Computed values

Task: estimate the RPBE result for Ge solute at the Σ7(21-30)[0001] STGB in hcp Ru (one solute per 0.61 nm² of boundary area) (remark: the same calculation in r2SCAN missed its lab check).
Answer: E_seg at the most favorable segregation site, relative to a substitutional site in bulk Ru (negative if bound) -1.13 eV

Q: What does HSE06-D3//r²SCAN+rVV10 give for P(OMe)3 adsorbed on hydroxylated α-Al2O3(0001), with 15.3 bridging OH per nm² (adsorbed as the whole molecule, 0.73 per square nanometre) (remark: not checked against measurements)?
A: The adsorption energy (negative if bound) is -0.89 eV.